Computed values

We ran DD-PBE0 on HSE06 geometries on a complex of carbon at the boron position and magnesium at the boron position in h-boron nitride (at the measured lattice, charge -1, spin 1/2, about C1 symmetry, nucleus: B with 3 N at 1.38 to 1.51 Å, 2.59 Å from the atom with the most spin) (remark: this charge is never the stable one) and found that its ¹¹B isotropic HFCC is 2.99 MHz, its axial part b of the boron-11 hyperfine tensor (where A∥ = a + 2b) is 1.94 MHz, its e²qQ/h for ¹¹B is 3.38 MHz and its integrated spin magnetization in the atom's Voronoi volume is 0.035 electrons.